Calculated properties

Task: estimate the HSE06 hybrid DFT result for Au on Si's site in beta-Si3N4 in P63/m (charge +1, spin 1, about C1 symmetry, nucleus: Si with 4 N at 1.69 to 1.77 Å, 3.3 Å from the atom with the most spin) (remark: the isotropic part lacks core polarization).
Answer: isotropic ²⁹Si hyperfine coupling a 11.3 MHz and axial ²⁹Si hyperfine coupling b (A∥ = a + 2b) -0.81 MHz